[PBEsol] monoclinic Li5Al2 [#15]: formation energy from the elements = -0.10 eV/atom
[r2SCAN] monoclinic GaAlBP3 [#8], with the lattice vectors of GaAlBAs3: polycrystalline transverse sound velocity = 4.599 km/s, Debye temperature from elastic constants = 557.1 K
[PBEsol] hexagonal CaLa2Zn6 [#191]: density of states within about 0.2 eV of the Fermi energy = 0.746 states/eV per atom
[r2SCAN+rVV10] monoclinic TiRu2Al5 [#8]: density of states within about 0.2 eV of the Fermi energy = 0.531 states/eV per atom